First-principles data

Crystal; Symmetry; Case; Method; Remark; Result
reduced-density amorphous InGaZnO4 (ρ = 5.24 g cm⁻³); -; "In atom (neighbours O at 2.07, 2.13, 2.15, 2.16 and 2.21 Å; nearest metal Ga at 3.18 Å; 4.75 Å from the defect) at an O vacancy (charge +1; the missing O was bonded to 2 Ga and 1 Zn; nearest metals Ga at 1.8 Å, Ga at 1.8 Å, Zn at 2.1 Å, Zn at 2.9 Å and Zn at 3.6 Å)"; r2SCAN; "a learned potential made the glass; the structure isn't a minimum in HSE06; this form is never the stable one in HSE06"; "net s spin on the atom (in its PAW sphere) 0.002 electrons; net p spin on the atom (in its PAW sphere) 0.001 electrons; net d spin on the atom (in its PAW sphere) 0.000 electrons"
cyclo[CCH2CH2CHCHCHCH2CH] adsorbed on Al/Ir-terminated IrAl(110); -; -; optB88-vdW//rev-vdW-DF2; the same calculation in rev-vdW-DF2 missed its lab check; formation energy (against CH4(g) and H2(g)) 7.53 eV
pre-reactive complex for the protonolysis reaction Al(CH3)2Cl + HCl → Al(CH3)Cl2 + CH4 in the gas phase; -; S = 0; PW6B95-D3(BJ)//ωB97X-D3(BJ); not checked against measurements; enthalpy at 298 K relative to the separated reactants -27.4 kJ/mol
amorphous 10:1:1 indium-gallium-zinc oxide; -; O atom (bonded to 4 In at 2.10 to 2.25 Å), quenched, defect-free, sample ID 2; HSE06 on r²SCAN geometries; "such values missed their lab check; a learned potential made the glass"; quadrupole coupling C_Q of ¹⁷O 2.02 MHz
the gas-phase dissociative electron attachment e⁻ + SiF2BrI → SiF2Br + I⁻; -; -; CCSD(T)//ωB97X-D3(BJ); not checked against measurements; thermochemical threshold energy at 0 K 0.28 eV
alpha-Si3N4; P31c, No. 159; Ce_Si defect, 6c Wyckoff site, 4-fold coordinated by nitrogen at 1.74 Å on average, optimal growth conditions for incorporation, cerium and silicon chemical potentials of -3.1 and -1.6 eV relative to the pure elements; r²SCAN with HSE06 band edges; "not converged with the cell's size; not checked against measurements"; "formation energy with Fermi level at valence band top (charge +1) 3.71 eV; formation energy with Fermi level at valence band top (charge 0) 4.23 eV; formation energy with Fermi level at valence band top (charge -1) 7.28 eV; formation energy with Fermi level at valence band top (charge -2) 12.69 eV; formation energy with Fermi level in mid gap 4.21 eV"
wurtzite CdSe; P63mc, No. 186; Hf_Cd defect; DD-RSH-CAM + a hydrogenic model with r²SCAN's band mass; "spin-orbit coupling matters here, and is left out; less sure for a partly filled d or f shell"; "transition level above valence band (+2/+1) 2.04 eV; transition level below conduction band (+2/+1) 0.07 eV; transition level above valence band (+1/0) 2.09 eV; transition level below conduction band (+1/0) 0.02 eV"
substrate-free HfO2 film 7 cation layers thick, cut parallel to the (101) plane of the non-polar Pbcn crystal; -; Miller indices referred to a 4.9 × 5.7 × 5.2 Å cell, clean surface; LDA on r²SCAN+rVV10 geometries; not checked against measurements; "surface energy (mean of both faces) 1.81 J/m²; energy relative to the bulk monoclinic (P21/c) phase 844.3 meV per cation; energy of the crystal that it was cut from relative to the bulk monoclinic (P21/c) phase 184.9 meV per cation; magnitude of the difference between its faces' vacuum levels 0.28 eV"
thermal ALD Rh on Rh(211), pulse sequence [RhCl(CO)2]2 → NH3; -; doses: 10 Pa for 2 s then 100 Pa for 10 s, with 5 s purges; a mean-field microkinetic model on optB88-vdW//rev-vdW-DF2 (worse than guessing on published processes); "this model missed its lab check; every site acts as a step edge in the model; the model has no sink for the precursor's carbon, so any that stays limits growth; self-limited growth; growth may be false, as it's under a layer whose volatility is assumed"; net Rh growth per cycle (100 °C) 1.1 atoms/nm²
V2N; P-31m, No. 162; tungsten diffusion by exchange with a vacancy, substituting for V, as a complex with a vacant V site; PBEsol on r²SCAN geometries; not checked against measurements; solute-vacancy binding energy (positive if they attract) 0.27 eV
perovskite-structured CdZrO3; -; R3c phase, no external stress, a ≤ b ≤ c in pseudocubic notation; PBEsol; the same calculation in PBEsol on the r2SCAN+rVV10 structure missed its lab check; "optical permittivity along a 5.23; optical permittivity along b 5.23; optical permittivity along c 5.23"
bare Si(100), with buckled dimers (p(2×2)); -; "surface Si atom (bonded to 3 Si, and to B of the adsorbate; 0.3 Å below the adsorbate-free surface's top heavy atom) beside reacted BCl3 (split into BCl2 (on Si) and Cl (on Si)), coverage 0.85 per nm²"; r²SCAN on r²SCAN+rVV10 geometries; other products may be lower; "Bader charge of Si (ground state) 0.65 e; Bader charge of Si (with the core hole, counting its charge) -1.10 e"
gas-phase dissociative electron attachment e⁻ + Rh(EtCp)(C2H4) → Rh(C2H4)⁻ + EtCp; -; -; PBE0-D3(BJ)//ωB97X-D3(BJ); not checked against measurements; thermochemical threshold energy at 0 K 2.70 eV
zinc-blende Ge0.5Si0.5; -; Nb_Ge defect, ordered cell, 1 × 10²⁰ defects per cm³, each with charge -1 and 2 unpaired electrons, no phonon scattering by free carriers; PBEsol (partly with r²SCAN force constants) + T-matrix and Boltzmann transport; "the same calculation in r2SCAN missed its lab check on dopants that give free carriers; leaves out scattering by the defect's spin or reorientation; from a small supercell, whose images affect the defect strongly; the real, disordered material conducts heat much less well"; "lattice thermal conductivity at 200 K 58.5 W/(m K); lattice thermal conductivity at 400 K 33.8 W/(m K); lattice thermal conductivity at 600 K 24.9 W/(m K)"
RuSi; Pm-3m, No. 221; cleavage on the (111) plane, fracture surfaces ending in Ru and Si layers respectively, originally 0.84 Å apart; r2SCAN; -; "traction (at a rigid opening of 1.4 Å) 17.8 GPa; traction (at a rigid opening of 1.9 Å) 9.48 GPa; traction (at a rigid opening of 2.6 Å) 3.54 GPa; traction (at a rigid opening of 3.6 Å) 1.22 GPa"
gaseous La(nacnac)3; -; nacnac: N,N'-dimethyl-2,4-pentanediiminato; PBE0-D3(BJ); -; "shortest La-N distance (centre to ligand) 2.470 Å; longest La-N distance (centre to ligand) 2.541 Å; intrinsic atomic orbital charge on the central La 1.17 e; Bader charge on the central La 2.17 e"
C2H2* dissociation to CHC* + H* at the (111) surface of molybdenum; -; -; optB88-vdW//rev-vdW-DF2; the same calculation in rev-vdW-DF2 missed its lab check; "activation barrier from the adsorbed reactant 0.54 eV; energy of the transition state relative to the gas-phase reactant -2.69 eV"
gaseous CH2NMe2; -; name: dimethylaminomethyl radical; ωB97M-V//ωB97X-D3(BJ); the ion is at best metastable; "C 2p share of the extra electron's orbital in the relaxed anion 64 %; N 2p share of the extra electron's orbital in the relaxed anion 14 %; C 2s share of the extra electron's orbital in the relaxed anion 8 %; H 1s share of the extra electron's orbital in the relaxed anion 5 %; share of the extra electron's orbital in the relaxed anion that lies outside the free atoms' occupied shells 7 %; root-mean-square radius of the extra electron's orbital in the relaxed anion 1.8 Å"
monoclinic ZrO2, space group P21/c, doped with indium (12.5% of cation sites) and containing 3.12% compensating oxygen vacancies; -; zero external stress, random alloy modelled by one Zr28In4O62 SQS; PBEsol; not checked against measurements; energy relative to the polar Pca21 phase -46.8 meV per formula unit
gas-phase reaction NHI2 → NHI + I; -; -; ωB97M-V//PBE0-D3(BJ); not checked against measurements; "bond dissociation enthalpy at 298 K 127.2 kJ/mol; Gibbs energy of reaction at 298 K and 1 bar 89 kJ/mol; Gibbs energy of reaction at 500 K and 1 bar 63 kJ/mol; Gibbs energy of reaction at 700 K and 1 bar 37 kJ/mol"
isolated system of one neutral gallium atom and one neutral rhodium atom; -; head-on impact, CM-frame energies, lowest electronic state obtained; scalar-relativistic Hartree-Fock; not checked against measurements; "distance of closest approach (at 3 eV) 1.826 Å; distance of closest approach (at 10 eV) 1.595 Å; distance of closest approach (at 30 eV) 1.361 Å; distance of closest approach (at 100 eV) 1.095 Å; distance of closest approach (at 300 eV) 0.850 Å; distance of closest approach (at 1000 eV) 0.618 Å"
(101) surface of α-cristobalite SiO2 with 4.9 Q³ silanols/nm²; -; "band of the symmetric N-C stretch of CH3 bonded to N (mixed with the rock of CH3 bonded to N; 2 modes per cell) at the reacting site after the step O-H* + HfCp(NMe2)3 → O-Hf(C5H5)(NMe2)2* + HNMe2, 1.6 nm² supercell"; PBEsol; "not checked against measurements; the product may have lower forms"; infrared intensity (per cell, field normal to the surface) 37 km/mol
isolated system of one neutral tellurium atom and one neutral cesium atom; -; head-on impact, CM-frame energies, lowest electronic state obtained; scalar-relativistic PBE0; not checked against measurements; "distance of closest approach (at 1000 eV) 0.750 Å; distance of closest approach (at 3000 eV) 0.537 Å"
bare Cu(111); -; "surface Cu atom (bonded to 9 Cu, and to In of the adsorbate; level with the adsorbate-free surface's top heavy atom; one of 3 alike) beside reacted InMe3 (split into CH3In (on Cu) and 2 × CH3 (on Cu)), coverage 1.14 per nm²"; RPBE ΔSCF on r²SCAN+rVV10 geometries; "its lab check passed, but had no case like this; other products may be lower"; "core-level Cu 2p3/2 binding energy (from the Fermi level, calibrated to one measured line) 932.90 eV; core-level Cu 2p3/2 binding-energy shift (relative to the substrate's own line) 0.09 eV"